Calculations on Bi_2 cluster on monolayer MoSe₂ (most stable structure located, not reacted with the substrate) with HSE06+D3(BJ)//r2SCAN+rVV10 (remark: the same calculation in r2SCAN+rVV10 missed its lab check) yield an energy per atom to break the cluster up completely into isolated adatoms on the surface of 1.02 eV, an E_(N−1) + E_1 − E_N (adsorbed clusters and isolated adatom) of 2.04 eV and a per-atom atomization energy of the supported cluster, to free atoms and the bare surface of 1.61 eV. Calculations on Bi 6-mer on Si(111) with a complete CH₃ termination of one CH₃ on every top Si atom (most stable structure located, not reacted with the substrate) with PBEsol (remark: the same calculation in r2SCAN+rVV10 missed its lab check) yield an energy per atom to break the cluster up completely into isolated adatoms on the surface of 2.35 eV, an E_(N−1) + E_1 − E_N (adsorbed clusters and isolated adatom) of 2.92 eV, a per-atom atomization energy of the supported cluster, to free atoms and the bare surface of 2.40 eV, a dissociation energy into adsorbed 4-atom and 2-atom clusters of 1.51 eV and a dissociation energy into adsorbed 3-atom and 3-atom clusters of 3.06 eV. Calculations on the TaC(100)-supported Ta_4 cluster (bare support) (most stable structure located, not reacted with the substrate) with RPBE (remark: the same calculation in r2SCAN+rVV10 missed its lab check; the intact adatom is only metastable) yield an energy per atom to break the cluster up completely into isolated adatoms on the surface of 1.71 eV. Calculations on Ru_2 adsorbed on TMS-functionalized α-cristobalite SiO₂(101) (2.4 O-TMS and 2.4 OH groups per nm²) (most stable structure located, not reacted with the substrate) with rev-vdW-DF2 (remark: the same calculation in r2SCAN+rVV10 missed its lab check; may include a change of the surface itself; an atom lies within the surface; rests on an intact structure that is metastable against reacting with the surface; the flat form isn't level) yield an energy per atom to break the cluster up completely into isolated adatoms on the surface of 1.33 eV, an E_(N−1) + E_1 − E_N (adsorbed clusters and isolated adatom) of 2.66 eV, an energy per atom relative to the bulk metal of 4.76 eV and a per-atom atomization energy of the supported cluster, to free atoms and the bare surface of 2.40 eV. Calculations on a 2-atom Co cluster on Mo(110), with half a layer of O in threefold hollows (2×1) (lowest form found, including any reaction with the surface) with r2SCAN+rVV10 (remark: this method missed its lab check; it reacts with the surface, and a lower structure may well be missing) yield an energy per atom to break the cluster up completely into isolated adatoms on the surface of 0.21 eV and a per-atom atomization energy of the supported cluster, to free atoms and the bare surface of 3.61 eV. With r2SCAN+rVV10, we obtain for a supported Al_2 cluster on bare WC(0001), W-terminated (most stable structure located, not reacted with the substrate) (remark: this method missed its lab check) an energy per atom to break the cluster up completely into isolated adatoms on the surface of 0.44 eV and an E_(N−1) + E_1 − E_N (adsorbed clusters and isolated adatom) of 0.88 eV. With rev-vdW-DF2, we obtain for a supported Au_3 cluster on NH₂- and NH-covered β-Si₃N₄(101̄0) (4.5 and 4.5 per nm², respectively) (most stable structure located, not reacted with the substrate) (remark: the same calculation in r2SCAN+rVV10 missed its lab check; may include a change of the surface itself) an energy per atom to break the cluster up completely into isolated adatoms on the surface of 1.10 eV, an E_(N−1) + E_1 − E_N (adsorbed clusters and isolated adatom) of 0.72 eV, an energy per atom relative to the bulk metal of 1.11 eV and a per-atom atomization energy of the supported cluster, to free atoms and the bare surface of 2.26 eV. With r2SCAN+rVV10, we obtain for 5-atom Ni cluster on the Pt(111) surface (most stable structure located, not reacted with the substrate) (remark: this method missed its lab check; the program warned about an electronic state) an energy per atom to break the cluster up completely into isolated adatoms on the surface of 0.22 eV, an E_(N−1) + E_1 − E_N (adsorbed clusters and isolated adatom) of 0.55 eV, an energy per atom relative to the bulk metal of 0.45 eV, a per-atom atomization energy of the supported cluster, to free atoms and the bare surface of 4.40 eV and a dissociation energy into adsorbed 3-atom and 2-atom clusters of 0.64 eV. With PBEsol, we obtain for a cluster of 6 Nb atoms on the clean (100) surface of distorted cubic TaN (most stable structure located, not reacted with the substrate) (remark: the same calculation in r2SCAN+rVV10 missed its lab check; rests on an intact structure that is metastable against reacting with the surface; a soft, vacancy-free slab, unlike the real crystal) an energy per atom to break the cluster up completely into isolated adatoms on the surface of 1.75 eV, an E_(N−1) + E_1 − E_N (adsorbed clusters and isolated adatom) of 2.61 eV, an energy per atom relative to the bulk metal of 0.97 eV, a dissociation energy into adsorbed 4-atom and 2-atom clusters of 2.08 eV and a dissociation energy into adsorbed 3-atom and 3-atom clusters of 3.21 eV. Calculations on a 4-atom Rh cluster on bare wurtzite ZnO(10-10) (lowest form found, unreacted with the surface) with HSE06+D3(BJ)//r2SCAN+rVV10 (remark: the same calculation in r2SCAN+rVV10 missed its lab check; the intact adatom is only metastable; its magnetic state differs between methods) yield an energy per atom to break the cluster up completely into isolated adatoms on the surface of 1.08 eV. With RPBE, we obtain for a 2-atom Fe cluster on TiN(111) capped by 1 ML O occupying the N sites of the following layer (most stable structure located, not reacted with the substrate) (remark: the same calculation in r2SCAN+rVV10 missed its lab check; an idealized termination) an energy per atom to break the cluster up completely into isolated adatoms on the surface of -0.17 eV, an E_(N−1) + E_1 − E_N (adsorbed clusters and isolated adatom) of -0.33 eV, an energy per atom relative to the bulk metal of 2.13 eV and a per-atom atomization energy of the supported cluster, to free atoms and the bare surface of 2.14 eV. With r2SCAN+rVV10, we obtain for a 3-atom Fe cluster on monolayer 1T-SnS2 (lowest form found, including any reaction with the surface) (remark: this method missed its lab check; an atom lies within the surface; it reacts with the surface, and a lower structure may well be missing) an energy per atom to break the cluster up completely into isolated adatoms on the surface of 0.62 eV, an energy per atom relative to the bulk metal of 0.57 eV and a per-atom atomization energy of the supported cluster, to free atoms and the bare surface of 4.32 eV. With rev-vdW-DF2, we obtain for a cluster of 5 Ir atoms on the bare monoclinic ZrO₂(1̄11) surface (most stable structure located, not reacted with the substrate) (remark: the same calculation in r2SCAN+rVV10 missed its lab check; rests on an intact structure that is metastable against reacting with the surface) an energy per atom to break the cluster up completely into isolated adatoms on the surface of 2.03 eV, an E_(N−1) + E_1 − E_N (adsorbed clusters and isolated adatom) of 2.59 eV and a dissociation energy into adsorbed 3-atom and 2-atom clusters of 2.88 eV. With r2SCAN+rVV10, we obtain for Ru_5 on clean rutile TiO₂(110) (most stable structure located, not reacted with the substrate) (remark: this method missed its lab check; the intact adatom is only metastable; depends on the slab's thickness) an energy per atom to break the cluster up completely into isolated adatoms on the surface of 1.67 eV and an E_(N−1) + E_1 − E_N (adsorbed clusters and isolated adatom) of 2.47 eV. With PBEsol, we obtain for the GaAs(110)-supported Mg_4 cluster (bare support) (most stable structure located, not reacted with the substrate) (remark: the same calculation in r2SCAN+rVV10 missed its lab check; a larger cell may hold a lower, longer shape; the flat form isn't level) an energy per atom to break the cluster up completely into isolated adatoms on the surface of -0.03 eV, an energy per atom relative to the bulk metal of 0.22 eV, a per-atom atomization energy of the supported cluster, to free atoms and the bare surface of 1.49 eV and a dissociation energy into adsorbed 2-atom and 2-atom clusters of 0.42 eV. With r2SCAN+rVV10, we obtain for the NiAl(110)-supported Ti_4 cluster (bare support) (most stable structure located, not reacted with the substrate) (remark: this method missed its lab check) an energy per atom to break the cluster up completely into isolated adatoms on the surface of 0.27 eV, an E_(N−1) + E_1 − E_N (adsorbed clusters and isolated adatom) of 0.52 eV, an energy per atom relative to the bulk metal of 0.70 eV, a per-atom atomization energy of the supported cluster, to free atoms and the bare surface of 4.17 eV and a dissociation energy into adsorbed 2-atom and 2-atom clusters of 1.15 eV. With r2SCAN+rVV10, we obtain for a 6-atom Pt cluster on bare TiC(100) (lowest form found, unreacted with the surface) (remark: this method missed its lab check; a larger cell may hold a lower, longer shape) an energy per atom to break the cluster up completely into isolated adatoms on the surface of 0.68 eV, an E_(N−1) + E_1 − E_N (adsorbed clusters and isolated adatom) of 0.79 eV, an energy per atom relative to the bulk metal of 0.58 eV, a per-atom atomization energy of the supported cluster, to free atoms and the bare surface of 5.53 eV, a dissociation energy into adsorbed 4-atom and 2-atom clusters of 1.42 eV and a dissociation energy into adsorbed 3-atom and 3-atom clusters of 1.26 eV. Calculations on a 4-atom W cluster on hydroxylated monoclinic HfO₂(1̄11), with 2.3 terminal OH and 2.3 bridging OH per nm² (most stable structure located, not reacted with the substrate) with r2SCAN+rVV10 (remark: this method missed its lab check; rests on an intact structure that is metastable against reacting with the surface) yield an energy per atom to break the cluster up completely into isolated adatoms on the surface of 2.48 eV, an E_(N−1) + E_1 − E_N (adsorbed clusters and isolated adatom) of 3.87 eV, an energy per atom relative to the bulk metal of 3.50 eV, a per-atom atomization energy of the supported cluster, to free atoms and the bare surface of 4.86 eV and a dissociation energy into adsorbed 2-atom and 2-atom clusters of 4.66 eV. With PBEsol, we obtain for a 3-atom Fe nanocluster on a single-layer 1T-PtSe₂ nanosheet (most stable structure located, not reacted with the substrate) (remark: the same calculation in r2SCAN+rVV10 missed its lab check; rests on an intact structure that is metastable against reacting with the surface) an energy per atom to break the cluster up completely into isolated adatoms on the surface of 0.56 eV, an energy per atom relative to the bulk metal of 2.27 eV and a per-atom atomization energy of the supported cluster, to free atoms and the bare surface of 3.39 eV. Calculations on a 3-atom Co cluster on bare Si0.5Ge0.5(100), with buckled dimers (p(2×2)) (lowest form found, including any reaction with the surface) with rev-vdW-DF2 (remark: the same calculation in r2SCAN+rVV10 missed its lab check; an atom lies within the surface; it reacts with the surface, and a lower structure may well be missing) yield an energy per atom to break the cluster up completely into isolated adatoms on the surface of -0.02 eV, an energy per atom relative to the bulk metal of 0.63 eV and a per-atom atomization energy of the supported cluster, to free atoms and the bare surface of 4.54 eV. With rev-vdW-DF2, we obtain for a 3-atom Mn cluster on bare GaN(10-10) (lowest form found, unreacted with the surface) (remark: the same calculation in r2SCAN+rVV10 missed its lab check; the intact adatom is only metastable) an energy per atom to break the cluster up completely into isolated adatoms on the surface of 0.18 eV and an E_(N−1) + E_1 − E_N (adsorbed clusters and isolated adatom) of 0.15 eV. Calculations on the RuAl(110)-supported Ta_2 cluster (bare support) (most stable structure located, not reacted with the substrate) with PBEsol (remark: the same calculation in r2SCAN+rVV10 missed its lab check) yield an energy per atom to break the cluster up completely into isolated adatoms on the surface of -0.28 eV, an E_(N−1) + E_1 − E_N (adsorbed clusters and isolated adatom) of -0.57 eV, an energy per atom relative to the bulk metal of 0.96 eV and a per-atom atomization energy of the supported cluster, to free atoms and the bare surface of 7.97 eV. Calculations on the Sb_4 cluster on H-terminated 4H-SiC(0001) (one H per top-layer Si atom) (most stable structure located, not reacted with the substrate) with HSE06+D3(BJ)//r2SCAN+rVV10 (remark: the same calculation in r2SCAN+rVV10 missed its lab check; rests on an intact structure that is metastable against reacting with the surface) yield an energy per atom to break the cluster up completely into isolated adatoms on the surface of 2.20 eV. Calculations on Zn_2 cluster on monolayer MoS₂ (most stable structure located, not reacted with the substrate) with r2SCAN+rVV10 (remark: this method missed its lab check) yield an energy per atom to break the cluster up completely into isolated adatoms on the surface of 0.12 eV, an E_(N−1) + E_1 − E_N (adsorbed clusters and isolated adatom) of 0.25 eV, an energy per atom relative to the bulk metal of 1.37 eV and a per-atom atomization energy of the supported cluster, to free atoms and the bare surface of 0.32 eV. Calculations on Sn_4 cluster on clean Si-Co-Si-trilayer-terminated CoSi₂(111) (most stable structure located, not reacted with the substrate) with RPBE (remark: the same calculation in r2SCAN+rVV10 missed its lab check) yield an energy per atom to break the cluster up completely into isolated adatoms on the surface of -0.55 eV, an E_(N−1) + E_1 − E_N (adsorbed clusters and isolated adatom) of -0.51 eV, a per-atom atomization energy of the supported cluster, to free atoms and the bare surface of 3.31 eV and a dissociation energy into adsorbed 2-atom and 2-atom clusters of 0.41 eV.